At the DD-RSH-CAM level, an Y_Si center in 4H-carborundum [P6₃mc] (2a site, CN = 4 (C), d_avg = 1.88 Å) shows a nearest-neighbour Y–C distance, charge state +1 of 2.21 angstrom, a Δr(Y) from the lattice site, q = +1 of 0.23 angstrom, a nearest-neighbour Y–C distance, charge state 0 of 2.20 angstrom, a Δr(Y) from the lattice site, q = 0 of 0.20 angstrom, a nearest-neighbour Y–C distance, charge state -1 of 2.20 angstrom and a Δr(Y) from the lattice site, q = -1 of 0.08 angstrom.

At the DD-RSH-CAM level, an Y_C center in diamond (carbon) shows a nearest-neighbour Y–C distance, charge state -1 of 1.95 angstrom and a Δr(Y) from the lattice site, q = -1 of 0.12 angstrom.